Within RPBE on r2SCAN geometries, Hf incorporated on the Nb sublattice in niobium trialuminide (I4/mmm, No. 139) (rich limits from the elemental reference phases or the onset of spontaneous vacancy formation, neglecting secondary compound phases) (remark: not checked against measurements) is found to have a solution energy (Nb-rich, Hf from bulk Hf) of 0.35 eV and a solution energy (Al-rich, Hf from bulk Hf) of -1.32 eV. interstitial boron in the subsurface region of TiN(100) (1.4 B/nm², most stable site at a depth of 2.15–4.3 Å) was studied in BEEF-vdW on rescaled rev-vdW-DF2 geometries (remark: the same calculation in rev-vdW-DF2 missed its lab check on pure metals), where its absorption energy (B taken from gaseous BH3 minus 3/2 H2, negative if exothermic) equals 4.10 eV and its energy relative to B on the surface equals 3.24 eV. a single S atom inserted into amorphous TiN (over-barrier hopping only, averaged over simulation cells) was studied in r2SCAN + harmonic transition-state theory (remark: not checked against measurements; a site's energy may be too low, if the glass itself settled; a most stable site has a host atom moved to another place, and a lower one may have been missed; an unconverged hop may be higher; one hop may have a higher saddle; mostly host atoms move at a saddle, so the prefactor is poor; for H in metallic glasses such barriers are mostly above the measured ones; a learned potential made the glass; may be off by several orders of magnitude), where its log10 of the diffusivity in m²/s (25 °C) equals -90.8, its log10 of the diffusivity in m²/s (100 °C) equals -74.0 and its log10 of the diffusivity in m²/s (400 °C) equals -44.1. Al(C₂H₅)I₂(ads) → AlI₂(ads) + C₂H₅(ads) on η2-phase CuAl(001), Al/Cu-terminated, Miller indices referred to axes b < c < a was studied in optB88-vdW//rev-vdW-DF2 (remark: the same calculation in rev-vdW-DF2 missed its lab check), where its activation barrier from the adsorbed reactant equals 0.56 eV and its energy of the transition state relative to the gas-phase reactant equals -1.86 eV.